[DFT (PBEsol)] hexagonal CsKPdSi₂ (P-6m2): volume = 39.7 Å³/atom